crystal  case  functional  remark  result
a-InGaZnO<sub>4</sub> (low density, 5.24 g/cc)  O atom (bonded to 1 In, 1 Ga and 1 Zn at 1.80 to 2.09 Å), defect-free, melt-quenched sample 6  LAK on r2SCAN geometries  such values missed their lab check; a learned potential made the glass; the sign means little, as η is near 1  ¹⁷O quadrupolar coupling constant C_Q 4.26 MHz
amorphous 1:1:2 indium-gallium-zinc oxide  O atom (of a hydroxyl; neighbours Zn at 1.94 Å (which has 4 O), Zn at 2.14 Å (5 O), Zn at 2.16 Å (4 O); H at 0.967 Å; 0.97 Å from the defect) at interstitial H (charge +1; as a hydroxyl; nearest metals Zn at 2.5 Å, Zn at 2.6 Å, Zn at 2.6 Å, Zn at 2.9 Å and Zn at 3.0 Å)  HSE06 on r2SCAN geometries  such values missed their lab check; a learned potential made the glass; includes a lasting rearrangement of the glass  ¹⁷O quadrupolar coupling constant C_Q -6.67 MHz; EFG asymmetry parameter η 0.46
amorphous 2:1:1 indium-gallium-zinc oxide  O atom (bonded to 2 In and 1 Ga; 3.97 Å from the defect) at interstitial H (charge +1; as a hydroxyl; nearest metals In at 2.5 Å, Ga at 2.7 Å, In at 2.7 Å, In at 2.8 Å and In at 3.1 Å)  HSE06 on r2SCAN geometries  such values missed their lab check; a learned potential made the glass  ¹⁷O quadrupolar coupling constant C_Q 5.36 MHz
amorphous In-Ga mixed oxide with a molar In-to-Ga ratio of 3:1  O atom (bonded to 1 In and 2 Ga at 1.81 to 2.24 Å), defect-free, melt-quenched sample 2  r2SCAN with semicore states  such values missed their lab check; a learned potential made the glass  ¹⁷O quadrupolar coupling constant C_Q 5.67 MHz